{"formula": "ThNi2Ge2", "sg": "I4/mmm", "case": "Sb substituting for Ge, under +0.75% of biaxial strain in the (001) plane (on the ordered crystal's own axes), 1 in 10", "xc": "GGA-PBEsol", "density of states within about 0.4 eV of the Fermi level [states/eV per atom]": 0.573}
{"formula": "Hf3ZrNb4N8", "sg": "P-6m2, #187", "case": "B incorporated on the N sublattice (B_N) (next to 3 Hf and 3 Nb), site fraction 1/16", "xc": "r²SCAN", "density of states within about 0.4 eV of the Fermi level [states/eV per atom]": 0.361}